{"compound": "SiH4_ad on the Si termination of tetragonal MoSi2(112) already bearing F adatoms at an areal density of 14.5 nm⁻²", "system": "1.24 nm² cell", "method": "r2SCAN+rVV10//rev-vdW-DF2", "remark": "the same calculation in rev-vdW-DF2 missed its lab check on clean surfaces; the surface itself rearranges; the layer has a lower arrangement that the search missed; may include a further rebuilding of the surface", "E_ads (negative if bound) [eV]": -0.46, "shift in adsorption energy vs. the clean surface (positive if weaker) [eV]": -0.24}
{"compound": "hexafluoroacetylacetone (enol) adsorbed on hydroxylated α-Al2O3(0001), with 15.3 bridging OH per nm²", "system": "coverage 0.73 per nm², intact", "method": "ωB97M-V//r2SCAN+rVV10", "remark": "not checked against measurements; at best metastable, as a reacted form is lower in r2SCAN+rVV10", "adsorption energy E_ads (negative = exothermic) [eV]": -0.89}
{"compound": "adsorption structure of SiCl4 on bare, non-hydroxylated m-ZrO2(-111)", "system": "coverage 0.75 per nm², intact", "method": "r2SCAN+rVV10", "remark": "not checked against measurements; at best metastable, as a reacted form is lower in r2SCAN+rVV10", "adsorption energy E_ads (negative = exothermic) [eV]": -1.73}
{"compound": "CH3NCNCH3 on Si-terminated CoSi2(111) with 16.1 preadsorbed Si atoms per nm²", "system": "1.12 nm² cell", "method": "RPBE//rev-vdW-DF2", "remark": "the same calculation in rev-vdW-DF2 missed its lab check on clean surfaces", "E_ads (negative if bound) [eV]": -0.62, "shift in adsorption energy vs. the clean surface (positive if weaker) [eV]": 0.67}